{"compound": "orthorhombic In₂AlSc₃Y₂N₈", "space_group": "Pmm2", "method": "PBE", "remark": "doubtful: the cell and its end members may not have kept one structure", "Y₂Sc₃In₃N₈–Y₂Sc₃Al₃N₈ mixing energy (Pmm2 endmembers as reference) [meV atom⁻¹]": 4.399}